DFT results

According to optB88-vdW//r²SCAN+rVV10, the reaction C4H9S* → C4H9* + S* at a full inhibitor layer of butanethiol (bound by BuSH → C4H9S* + ½ H2; 6.1 per nm²) on bare Co(0001) (1.47 nm² cell) (remark: r2SCAN+rVV10 missed its lab check on layers' densities and losses; other bonds change too; the products may lie far above their lowest places) has a reaction energy (to the adsorbed products) of 0.83 eV.

At the HSE06-D3(BJ)//r²SCAN+rVV10 with a ωB97M-V cluster correction level, the reaction Br* + H* → HBr(g) (recombinative desorption) at two bonded surface atoms (Si-Br and Si-H) on otherwise H-passivated Si(110) surface (1.25 nm² simulation cell) (remark: not checked against measurements) shows a reaction energy (to the separated products) of 3.22 eV, a reaction energy (to the adsorbed products, before desorption) of 3.06 eV and a desorption energy of the gaseous product of 0.16 eV.

According to optB88-vdW//rev-vdW-DF2, the reaction SiIN(C(CH3)(NCH(CH3)2))(CH(CH3)2)* → iPr-amd* + SiI* on Ni-terminated δ-Ni2Si(100) (axes b < a < c) (iPr-amd: N,N'-diisopropylacetamidinate) (remark: not checked against measurements; a bond is so stretched that an adsorbate may be little more than its pieces) has a reaction energy (each species adsorbed separately) of 0.05 eV.

At the optB88-vdW//rev-vdW-DF2 level, the elementary step cyclo[C(CHCH3)CHCH(O)CHCHCH]* + O* -> cyclo[C(CHCH2)CHCH(O)CHCHCH]* + OH* on the Mo(111) surface (remark: not checked against measurements) shows a reaction energy (each species adsorbed separately) of 0.31 eV.

At the r²SCAN+rVV10//rev-vdW-DF2 level, CH3C(O)2CHC(CH3)O* → CH3C(CH)O* + CH3C(O)O* on Rh(111) (remark: not checked against measurements; the slab's lower magnetic state isn't used) shows a reaction energy (each species adsorbed separately) of -1.46 eV.

At the HSE06-D3(BJ)//r²SCAN+rVV10 level, the reaction C5H9O2* + H2 → tBuCOOH + H* at a full inhibitor layer of pivalic acid (bound by tBuCOOH + NH2* → C5H9O2* + NH3; 3.4 per nm²) on amorphous Si3N4 with 4.3 NH2 and 4.3 NH per nm² (1.16 nm² cell) (remark: r2SCAN+rVV10 missed its lab check on layers' densities and losses; its edge-sharing tetrahedra may be unusually reactive; one patch of a glass that a learned potential made; the slab has a lower form) shows a reaction energy (from the separated reactants to the adsorbed products) of 0.07 eV, a reaction energy (from the separated reactants to the separated products) of 1.04 eV and a desorption energy of the gaseous product of 0.97 eV.

According to rev-vdW-DF2, the decomposition of adsorbed RuF to Ru and F adatoms on Ru(0001) precovered with 23.6 × 10¹⁴ B atoms/cm² (periodic surface cell of 1.02 square nanometres) (remark: this method puts whole depositions too far uphill; the surface itself rearranges; the layer rearranges into a lower form than its reference; the layer has a lower arrangement that the search missed; the search may have missed a lower arrangement of the layer) has a reaction energy (each species adsorbed separately) of -0.56 eV.

According to optB88-vdW//r²SCAN+rVV10, the reaction WCl5 → WCl4* + Cl* at a full inhibitor layer of aniline (bound by aniline → C6H6N* + ½ H2; 4.5 per nm²) on bare (100) face of TiN (1.78 nm² periodic slab model) (remark: not checked against measurements) has a reaction energy (from the separated reactants to the adsorbed products) of -0.38 eV.

According to optB88-vdW//rev-vdW-DF2, splitting of CH2CH* into CH2* + CH* on the mixed aluminum/scandium-terminated Al3Sc(111) surface (remark: not checked against measurements) has a reaction energy (each species adsorbed separately) of -0.39 eV.

According to rev-vdW-DF2//r²SCAN+rVV10, the etch step *WCl5 + *Cl → WCl6(g) (the W is an adatom, and takes Cl from the terrace) on W(110) with 5.3×10¹⁴ cm⁻² Cl adsorbed on the terrace (in-plane supercell area: 1.13 nm2) (remark: not checked against measurements) has a reaction energy (to the separated products) of 5.57 eV, a reaction energy (to the adsorbed products, before desorption) of 2.67 eV, a desorption energy of the gaseous product of 2.90 eV, a reaction energy (to the adsorbed product in its lowest form found) of 1.13 eV and a desorption energy of the gaseous product (from its lowest adsorbed form found) of 4.44 eV.

At the rev-vdW-DF2//r²SCAN+rVV10 level, the reaction [C4H10O3P]H* + HfCl4 → [C4H10O3P]HfCl3* + HCl at a full inhibitor layer of butylphosphonic acid (bound by BuPO3H2 + OH* → PC4H10O3* + H2O; 3.3 per nm²) on a-HfO2 with a surface OH coverage of 6.7 per nm² (1.19 nm² periodic slab model) (remark: not checked against measurements; one patch of a glass that a learned potential made) shows a reaction energy (from the separated reactants to the adsorbed products) of -0.45 eV.

According to RPBE//rev-vdW-DF2, the reaction SiBr2I* → SiBr2* + I* on Si-terminated C54-TiSi2(111) (remark: not checked against measurements) has a reaction energy (each species adsorbed separately) of -0.19 eV.

At the rev-vdW-DF2//r²SCAN+rVV10 level, the reaction O-H* + (O)2SiH(NMe2)* → (O)3SiH* + HNMe2 (later ligand exchange; following O-H* + SiH(NMe2)3 → O-SiH(NMe2)2* + HNMe2 and then O-H* + O-SiH(NMe2)2* → (O)2SiH(NMe2)* + HNMe2; the grafted Si is bonded to two O of the surface) on OH-terminated amorphous SiO2 (4.1 OH/nm²) (1.45 nm² simulation cell) (remark: not checked against measurements; may be largely strain; one patch of a glass that a learned potential made) shows a reaction energy (to the separated products) of 1.66 eV, a reaction energy (to the adsorbed products, before desorption) of 0.16 eV and a desorption energy of the gaseous product of 1.49 eV.

At the rev-vdW-DF2 on r²SCAN+rVV10 geometries level, the reaction Si-O + HCl → Si-Cl + H-O of one molecule with one Si-O bond in Si32P4O74 supercell representing PSG with Si/P = 8 (mean from a sample of 3 typical bonds) (remark: the same calculation in r2SCAN+rVV10 missed its lab check on reaction energies; the glass is a bond-switching model) shows a reaction energy (from the free gas and the empty glass, negative if favourable) of 0.82 eV.

At the HSE06-D3(BJ)//r²SCAN+rVV10 level, the reaction InMe3 → InMe2* + Me* (InMe3 = trimethylindium) on amorphous Al2O3 with 7.2 OH per nm² (1.11 nm² cell) (remark: not checked against measurements; one patch of a glass that a learned potential made; the slab has a lower form) shows a reaction energy (from the separated reactants to the adsorbed products, with the surface annealed) of -1.42 eV.

At the r²SCAN+rVV10//rev-vdW-DF2 level, the reaction CH2CHCHC* → CHCHCHC* + H* on Si-terminated ZrSi2(021) (axes c < a < b) (remark: not checked against measurements) shows a reaction energy (each species adsorbed separately) of 0.00 eV.